* BeZnSn$_2$As$_4$ in I$\bar{4}$2m: DFT-PBEsol (remark: without LO-TO splitting) highest-frequency Γ mode without LO–TO splitting 499 cm⁻¹
* ordered Cd$_{0.5}$Hg$_{0.25}$Zn$_{0.25}$Te in P$\bar{4}$m2: PET-MAD-S 1.6 (machine-learned potential) bulk modulus B 40 GPa
* HfTiRuPtSb2 in Cc, +1.6% uniaxial strain along [010]: r2SCAN+rVV10 calculated minimum vertical band gap 1.137 eV
* Ba$_2$NiAuAs$_2$ in P$\bar{6}$m2: r2SCAN+rVV10 DOS near E$_F$ (about ±0.2 eV) 0.560 states/eV per atom
* NaMoCl$_6$ in R$\bar{3}$, [0001] axis strained uniaxially by +2%: OFR2 calculated band gap E$_g$ 0.00 eV
* Na2ZnGeSeS3 in Cm: DFT-HSE06 calculated band gap E$_g$ 2.23 eV
* Pt5Se6Te4 in P3m1: r2SCAN+D3(BJ) lowest ω$_{opt}$(Γ) (< 0 if imaginary) 22.02 cm⁻¹
* LiZrRhSn in F$\bar{4}$3m, -2.25% biaxial strain in (001), no Poisson relaxation: GW (G0W0@HSE06) calculated minimum vertical band gap 2.252 eV